Compound  Space group  Functional  Result
CsCaCo2Cl8  P-1  r2SCAN+U+rVV10  me* (DOS) 14 mₑ; Nc at 300 K 1.3e+21 cm^-3; energy offset of the next same-spin conduction band 2.56 eV; effective mass of holes 8.4 mₑ; hole density-of-states effective mass 8.7 mₑ; valence-band effective DOS at 300 K 6.4e+20 cm^-3
YCdInCl6  P-31c  r2SCAN+rVV10  me* (DOS) 0.76 mₑ; Nc at 300 K 1.7e+19 cm^-3; E_CB2 − E_CB1 0.12 eV; effective mass of holes 1.3 mₑ; hole density-of-states effective mass 2.3 mₑ; valence-band effective DOS at 300 K 8.9e+19 cm^-3
CaFe2F10  Pc  r2SCAN+U  me* (DOS) 11 mₑ; Nc at 300 K 8.9e+20 cm^-3; energy offset of the next same-spin conduction band 0.05 eV; effective mass of holes 3.1 mₑ; hole density-of-states effective mass 9.1 mₑ; valence-band effective DOS at 300 K 6.9e+20 cm^-3
Rb4Sc3UTe8  R-3m  r2SCAN+rVV10  me* (DOS) 0.90 mₑ; Nc at 300 K 2.2e+19 cm^-3; energy offset of the next same-spin conduction band 0.00 eV; exchange splitting between the conduction band minima of the two spin channels 0.08 eV; effective mass of holes 2.8 mₑ; hole density-of-states effective mass 1.9 mₑ